Calculated properties

r²SCAN gives RbKS3 (Cmc21, no. 36) a formation energy from the elements of -0.98 eV/atom.
r²SCAN+D3(BJ) gives MoTaSe2Te2 (P3m1) a formation energy from the elements of -0.56 eV/atom.
PBE gives cubic perovskite AlBiO3 (Pm-3m) a formation energy from the elements of -2.02 eV/atom.
PBE gives Nb6CP5 (P2/m) (remark: doubtful: it includes the strain energy of another functional's geometry) a formation energy from the elements of -0.64 eV/atom.
PET-OMat-S (machine-learned potential) predicts that CuAsS2 (P-4m2, no. 115) has a formation energy from the elements of -0.03 eV/atom.
PBE gives ZrNb3O8 (C222, no. 21) (remark: doubtful: it includes the strain energy of another functional's geometry) a formation energy from the elements of -2.67 eV/atom.
r²SCAN+rVV10 predicts that Fe2PtNi (Pmmm, no. 47) (remark: doubtful: it includes the strain energy of another functional's geometry) has a formation energy from the elements of -0.21 eV/atom.
PBE+D3(BJ) predicts that BiSbTe3 (Cm) has a formation energy from the elements of -0.18 eV/atom.